According to HSE06@PBE, YGa$_2$AlN$_4$ in Pm has a calculated band gap of 2.90 eV. According to r²SCAN, the (001) surface of tetragonal BaO2 in I4/mmm (6.8 Å film) has an electron affinity of 1.64 eV. At the SevenNet-0 (machine-learned potential) level, YInN2 in P3m1 shows a bulk modulus of 103 GPa. At the r²SCAN level, SrHBr in P4/nmm shows a hole mass (harmonic mean over directions) of 0.778 m_e. At the LDA level, the (100) surface of In2AlN3 in Cmc21 (5.1 Å film) shows an ionization energy of 4.95 eV. As measured, As2O3 (P21/c) has a band gap of 4.0 eV (monoclinic). At the HSE06@PBE level, claudetite (As2O3) in P21/c shows a calculated smallest direct gap of 5.114 eV. According to MACE-MPA-0 (machine-learned potential), InAlS$_3$ in R32 has a shear modulus (Hill average) of 29.83 GPa, a Young's modulus (Hill average) of 79.89 GPa, an elastic constant C11 of 129.9 GPa, an elastic constant C12 of 70.62 GPa, an elastic constant C13 of 52.63 GPa and an elastic constant C33 of 133.9 GPa. At the GGA-PBE level, WMoN in I4$_1$md shows a density of states within about 0.2 eV of the Fermi level of 0.619 states/eV per atom. According to GFN1-xTB (tight binding), 1T-NbS$_2$ in P-3m1 (under +1% of biaxial strain in the (0001) plane) (remark: doubtful: it relaxed to a cell whose proportions differ from the given one's by over 8%) has a density of states within about 0.4 eV of the Fermi level of 1.084 states/eV per atom. According to GGA-PBE, Ga3NAs2 in Cm has a calculated band gap of 0.00 eV. According to r²SCAN, Vac$_{\mathrm{Cl}}$ (q = 0) (6-fold site) in Suzuki-type Li$_6$VCl$_8$ (30-atom cell, from the pure elements) has a formation energy of 5.06 eV. According to SevenNet-0+D3(BJ) (machine-learned potential), YScTa$_2$O$_8$ in P2 has a formation energy of -3.30 eV per atom. According to PBE+D3(BJ), a sheet of WSSe in R3m (1 layer) (remark: doubtful) has an electron affinity of 3.97 eV. According to GGA-PBE, a (11-20) slab of AlBNP in P3m1 (7.9 Å film) has a mean distance to the nearest neighbour of 1.714 Å, a distance between the film's outermost nuclei of 6.847 Å and a shortest distance between two atoms of 1.415 Å. At the HSE06 level, Hf$_{\mathrm{Ti}}$ (q = 0) in HfZrTi$_2$O$_8$ in C222 (36-atom cell) shows a calculated widest gap near the Fermi level of 4.202 eV and a calculated gap between filled and empty levels of 4.202 eV. According to EAM (force field), W6Mo in R-3 has a shear modulus (Hill average) of 154.2 GPa, a Young's modulus (Hill average) of 395.6 GPa, an elastic constant C11 of 507.8 GPa, an elastic constant C12 of 200.2 GPa, an elastic constant C13 of 199.8 GPa and an elastic constant C33 of 510.0 GPa.